{"formula": "C6H8I4Hg2N2", "sg": "P-1", "xc": "optB88-vdW", "remark": "doubtful", "directionally averaged hole effective mass (harmonic mean) [mₑ]": 1.666}
{"formula": "ordered GeS0.25Se0.75", "sg": "Pm", "xc": "r2SCAN+rVV10", "directionally averaged hole effective mass (harmonic mean) [mₑ]": 1.178}
{"formula": "AlAgGeS4", "sg": "I-4", "case": "uniaxial strain ε = -2% along [001]", "xc": "vdW-DF-C09", "directionally averaged hole effective mass (harmonic mean) [mₑ]": 1.127}
{"formula": "WNiSr2O6", "sg": "I4/m", "xc": "r2SCAN meta-GGA", "remark": "doubtful", "directionally averaged hole effective mass (harmonic mean) [mₑ]": 0.740}
{"formula": "Cd2Pb3S5", "sg": "I4/mmm", "case": "-1.5% (100) biaxial strain", "xc": "r2SCAN meta-GGA", "directionally averaged hole effective mass (harmonic mean) [mₑ]": 0.262, "strain energy E_s [meV/atom]": 3.898, "average of the two in-plane principal stresses (tension taken as positive) [GPa]": -1.755}
{"formula": "C6H5IN2", "sg": "P-1", "xc": "rVV10", "remark": "doubtful", "directionally averaged hole effective mass (harmonic mean) [mₑ]": 2.867}
{"formula": "Zn2Ag3CuSi2S8", "sg": "P1", "case": "uniaxial [010] strain of +2%, laterally clamped", "xc": "r2SCAN meta-GGA", "directionally averaged hole effective mass (harmonic mean) [mₑ]": 0.954, "strain energy E_s [meV/atom]": 2.432, "longitudinal stress in uniaxial tension (+) or compression (−) [GPa]": 1.986}
{"formula": "GaAlSe2", "sg": "P-6m2", "case": "-3% biaxial strain in the (0001) plane", "xc": "r2SCAN+D3(BJ)", "directionally averaged hole effective mass (harmonic mean) [mₑ]": 0.441, "median energy of optical transitions [eV]": 5.547, "strain energy E_s [meV/atom]": 18.96, "average of the two in-plane principal stresses (tension taken as positive) [GPa]": -4.228}